{"compound": "ZrGeSi4N8", "space_group": "Pm, No. 6", "method": "GFN1-xTB (tight binding)", "remark": "doubtful", "m_e* [mₑ]": 5.81}